Computed values

Within DFT (PBE), LiCaNi3Ga (P63mc) is found to have a net magnetic moment of 0.00 μB/atom.